Crystal & Theory & Remark & per-path rate constant for adatom exchange with a surface atom at 25 °C [s⁻¹] & per-path rate constant for adatom exchange with a surface atom at 100 °C [s⁻¹] & per-path rate constant for adatom exchange with a surface atom at 250 °C [s⁻¹] & per-path rate constant for adatom exchange with a surface atom at 400 °C [s⁻¹] \\
\hline
single Mo adatom on Cu(100) with Ir in a quarter of its top layer & transition-state theory on r2SCAN+rVV10 & not checked against measurements; a lower route may have been missed; the adatom is metastable, as it's lower once it enters or rearranges the surface; functionals disagree on its spin; the added element's arrangement is assumed; the prefactor is assumed, and may be tenfold off & 390000 & 1.3e+07 & 6.5e+08 & 5.7e+09 \\